Simulation summary

compound	symmetry	method	energy of formation [eV per atom]
Y4O4BrCl3	I4mm	DFT-PBE	-3.1